Computed values

We ran r2SCAN on Cr2SnGe (P21/m) and found that its volume per atom is 17.8 Å³/atom.

When V₃Fe₂C₂ (No. 139) (double counting: fixed, bands: pbesol, kelvin: 600) is calculated with PBEsol+DMFT at 600 K with a fixed double counting, paramagnetic, the charge gap of the paramagnetic DMFT solution is 0.0 eV, the mass enhancement m*/m from DFT+DMFT is 1.80, the DMFT electronic specific heat coefficient per formula unit is 29.6 mJ/(mol K²), the maximum persistent local magnetic moment along one axis in the paramagnetic state (DMFT) is 0.53 μ_B and the maximum root-mean-square z component of the instantaneous local moment in DMFT is 1.83 μ_B.

When SrNiIn₂O₅ (No. 12) is calculated with r2SCAN+U, the magnetic moment per atom is 0.00 μB/atom.

We ran r2SCAN+rVV10 fit to orders on CsFeSe₂ (No. 15) (transition: Néel) and found that its paramagnetic Curie temperature θp by total-energy mapping of magnetic orders is -2115 K.